Simulation summary

a-SiO2 surface at a coverage of 4.1 OH/nm², band of the O-H stretch of hydrogen-bonded OH bonded to Hf and Si (one mode per cell) at the reacting site after the step O-H* + HfCl4 → O-HfCl3* + HCl, in-plane cell area of 1.5 nm²; rev-vdW-DF2 (remark: one small patch, and a learned potential made the glass; the product may have lower forms); mean bond distance of the stretching bonds: 0.993 Å
Si(100)-(2×1) with the dangling bond of each dimer atom saturated by H, band of the antisymmetric Mo-Cl stretch of Cl bonded to Mo (the lower in wavenumber of 2 such; one mode per cell) at the reacting site after the step Si-H* + MoCl5 → Si-MoCl4* + HCl, in-plane cell area of 1.2 nm²; r2SCAN+rVV10 (remark: the product may have lower forms); mean bond distance of the stretching bonds: 2.317 Å; axial component of the bond's Cartesian interatomic force constant: 8.8 eV/Å²